Simulation summary

r2SCAN+rVV10 predicts that initially bare Rh(111), after adsorbing 8.0 Br per nm² (0.75 nm² cell) (remark: r2SCAN+rVV10's magnetism here may be an artefact) has a ⟨q_Bader⟩, added Br, CN_Rh = 2 of -0.28 e and a mean Br-Rh bond length for added Br bonded to 2 Rh of 2.518 Å.

r2SCAN+rVV10 gives initially clean Au(100) after adsorption of 3.0 Cl atoms per nm² (cell area 1.34 nm²) a ⟨q_Bader⟩, added Cl, CN_Au = 2 of -0.41 e and a mean Cl-Au bond length for added Cl bonded to 2 Au of 2.472 Å.

r2SCAN+rVV10 gives β-Si3N4(0001) with 6.0 OH and 6.0 NH per nm², after adsorbing 2.7 HF per nm² (1.50 nm² cell) (remark: a rebuilt layer, which a real surface needn't reach; the starting surface has a lower form) a ⟨q_Bader⟩, added H, CN_N = 1 of 0.39 e and a mean H-N bond length for added H bonded to 1 N of 1.013 Å.

r2SCAN+rVV10 predicts that bare ZrN(100) following chlorine adsorption, 2.4 × 10¹⁴ cm⁻² Cl added (cell area 0.84 nm²) has a ⟨q_Bader⟩, added Cl, CN_Zr = 1 of -0.73 e and a mean Cl-Zr bond length for added Cl bonded to 1 Zr of 2.451 Å.